Computed values

| formula | symmetry | theory | result |
|---|---|---|---|
| Hf3CBi | Cmcm | r2SCAN | calculated density 13.39 g/cc; formation energy ΔE_cp relative to the most competing phases -5 meV/atom; cohesive energy E_c 6.42 eV per atom; density of states at the Fermi level 0.41 per eV per atom |
| Al16CrSn7O32 | Cm | r2SCAN | calculated density 3.93 g/cc; formation energy ΔE_cp relative to the most competing phases 119 meV/atom; cohesive energy E_c 5.80 eV per atom |
| Cd2Sn2Sb3As | C2 | r2SCAN+rVV10 | calculated density 5.73 g/cc; formation energy ΔE_cp relative to the most competing phases 9 meV/atom; cohesive energy E_c 2.71 eV per atom |
| KAg2In3 | Cmcm | r2SCAN | calculated density 6.34 g/cc; formation energy ΔE_cp relative to the most competing phases 22 meV/atom; cohesive energy E_c 2.45 eV per atom; density of states at the Fermi level 0.42 per eV per atom |
| MgInF5 | C2/c | r2SCAN | calculated density 3.90 g/cc; formation energy ΔE_cp relative to the most competing phases 134 meV/atom; cohesive energy E_c 4.33 eV per atom |
| 5H-BaVO3 | - | r2SCAN | calculated density 6.13 g/cc; formation energy ΔE_cp relative to the most competing phases 68 meV/atom; cohesive energy E_c 6.01 eV per atom |
| LiTmSiO4 | Pnma | r2SCAN | calculated density 5.48 g/cc; formation energy ΔE_cp relative to the most competing phases 9 meV/atom |
| ScInS3 | C2/m | r2SCAN | calculated density 3.77 g/cc; formation energy ΔE_cp relative to the most competing phases 61 meV/atom; cohesive energy E_c 4.48 eV per atom |